DFT (r2SCAN) predicts that CaF6Tc (R-3) has a distance between the nearest technetium and fluorine atoms of 1.94 Å and a distance between the nearest calcium and fluorine atoms of 2.25 Å. DFT (r2SCAN) gives Au3Ga5Y2 (P-4m2) a volume per atom of 19.3 Å³/atom. DFT (r2SCAN) gives O4PdSr2 (Pbam) a distance between the nearest palladium and oxygen atoms of 2.02 Å and a distance between the nearest strontium and oxygen atoms of 2.43 Å. DFT (r2SCAN) predicts that Cr2W3 (P4/mmm) has a N(E_F) including spin-orbit coupling of 0.46 per eV per atom and a cohesive energy with SOC of 5.81 eV/atom.